Computed values

Crystal, System, Method, Remark, Result
silicon (100) surface in the 2×1 reconstruction with one chlorine atom bonded to each dimer atom, "surface Si atom (bonded to 3 Si, and to Cl of the adsorbate; 3.1 Å below the adsorbate-free surface's top heavy atom) beside reacted ClF3 (split into Cl (on Si) and 3 × F (on Si)), adsorbed at an areal density of 0.85/nm²", PBEsol ΔSCF on r2SCAN+rVV10 geometries, other products may be lower, silicon 2p3/2 ionisation energy referred to the adsorbate-free surface's vacuum level after calibration against a single measured line 105.73 eV; ΔEB(Si 2p3/2) relative to the substrate line 0.72 eV
amorphous SiO2 surface at a coverage of 4.1 Si-CH3 groups per nm², "surface Si atom (bonded to 3 O, and to C of the adsorbate; 1.9 Å below the adsorbate-free surface's top heavy atom) beside reacted C2H4 (turned into C3H7 (with CH3 from the slab, on Si)), adsorbed at an areal density of 0.69/nm²", r2SCAN ΔSCF on r2SCAN+rVV10 geometries, "its lab check passed, but had no case like this; one small patch, and a learned potential made the glass; other products may be lower", silicon 2p3/2 ionisation energy referred to the adsorbate-free surface's vacuum level after calibration against a single measured line 107.36 eV; ΔEB(Si 2p3/2) relative to the substrate line -0.73 eV; initial-state term of ΔEB(Si 2p3/2) relative to the substrate line -0.58 eV; final-state contribution to the Si 2p3/2 core-level shift relative to the substrate peak -0.15 eV